Simulation summary

[r²SCAN on HSE06 geometries] zinc-blende Si₀.₅Ge₀.₅, Hg_{Si}, an ordered alloy, charge 0, spin 1, about C3v symmetry, nucleus: Ge with 3 Si at 2.36 to 2.39 Å and 1 Hg at 2.59 Å, with the most spin, mean of 3 alike (remark: the ground state is unsure; the isotropic part lacks core polarization): a_iso(⁷³Ge) = -11.3 MHz, ⁷³Ge dipolar hyperfine constant T (A∥ = a_iso + 2T) = -5.79 MHz
[r²SCAN on HSE06 geometries] rutile GeO₂, Pt_{Ge}, charge +1, spin 1/2, about D2h symmetry, nucleus: Ge with 6 O at 1.85 to 1.92 Å, 2.94 Å from the atom with the most spin, mean of 2 alike (remark: the isotropic part lacks core polarization): a_iso(⁷³Ge) = 2.73 MHz, ⁷³Ge dipolar hyperfine constant T (A∥ = a_iso + 2T) = -0.03 MHz
[r²SCAN on HSE06 geometries] Ge, Mnᵢ, at the measured lattice, charge +1, spin 2, about C3v symmetry, nucleus: Ge with 4 Ge at 2.43 to 2.51 Å and 1 Mn at 2.59 Å, 2.59 Å from the atom with the most spin, mean of 3 alike (remark: the isotropic part lacks core polarization): a_iso(⁷³Ge) = 0.80 MHz, ⁷³Ge dipolar hyperfine constant T (A∥ = a_iso + 2T) = 0.61 MHz
[DFT-HSE06] beta-Si₃N₄, Ge_{Si}–P_{Si} pair, charge 0, spin 1/2, about C1 symmetry, nucleus: Ge with 4 N at 1.86 to 2.02 Å, part of the defect and with the most spin (remark: this charge is never the stable one; the isotropic part lacks core polarization): a_iso(⁷³Ge) = -678 MHz, ⁷³Ge dipolar hyperfine constant T (A∥ = a_iso + 2T) = -11.9 MHz
[DD-PBE0 on HSE06 geometries] cubic Y₂O₃ in Ia3̄, Ge_{Y}–N_{O} pair, charge -1, spin 1/2, on the Y site with 6 O at a mean 2.28 Å, about C1 symmetry, nucleus: Ge with 1 N at 1.82 Å and 2 O at 1.91 to 1.95 Å, part of the defect and with the most spin (remark: this charge is never the stable one; the isotropic part lacks core polarization): a_iso(⁷³Ge) = -692 MHz, ⁷³Ge dipolar hyperfine constant T (A∥ = a_iso + 2T) = -18.8 MHz